Computed values

Crystal	System	Functional	Remark	Minimum energy thermochemically required for the reaction at 0 K [eV]
gas-phase EI fragmentation HfBr2 + e⁻ → [HfBr]⁺ + Br + 2e⁻	-	r2SCAN-D4//ωB97X-D3(BJ)	not checked against measurements	11.53
the gas-phase dissociative electron attachment e⁻ + IrCl(OH) → IrCl⁻ + OH	-	B2GP-PLYP-D3(BJ)//ωB97X-D3(BJ)	not checked against measurements; a ground state's spin is unsure	1.93
dissociative electron attachment to gas-phase TaCl2(OH) forming OH⁻ and TaCl2	-	r2SCAN-D4//ωB97X-D3(BJ)	not checked against measurements; a ground state's spin is unsure	3.77
dissociative electron ionisation of an isolated SnCl2 molecule giving neutral SnCl, Cl⁺ and 2 outgoing electrons	-	B2GP-PLYP-D3(BJ)//ωB97X-D3(BJ)	not checked against measurements	16.79
gas-phase dissociative electron attachment e⁻ + SiMe2(OEt)2 → SiMe(OEt)2⁻ + CH3	-	r2SCAN-D4//ωB97X-D3(BJ)	not checked against measurements	2.75
the gas-phase dissociative electron attachment e⁻ + Al(O2CH)3 → Al(O2CH)2⁻ (rearranged) + O2CH	-	ωB97M-V//ωB97X-D3(BJ)	not checked against measurements	4.49
gas-phase dissociative ionization e⁻ + Mo(C2Me2)(CO)4 → Mo(CO)4 + MeC≡CMe⁺ + 2 e⁻	C2Me2: 2-butyne	ωB97M-V//ωB97X-D3(BJ)	not checked against measurements	10.97
gas-phase dissociative ionization e⁻ + BMe2(OSiH3) → BMe2 + SiH3O⁺ (rearranged) + 2 e⁻	-	ωB97M-V//ωB97X-D3(BJ)	not checked against measurements	12.58